- SiO2(101) (α-cristobalite, 4.9 single silanols/nm²), band of the C-H stretch of CH bonded to two C and Hf (4 modes per cell) at the reacting site after the step O-H* + Hf(MeCp)2Me(OMe) → O-Hf(MeCp)Me(OMe)* + MeCpH, 1.6 nm² surface cell: r²SCAN+rVV10 (remark: not checked against measurements; the product may have lower forms) infrared intensity (per cell, field normal to the surface) 3.7 km/mol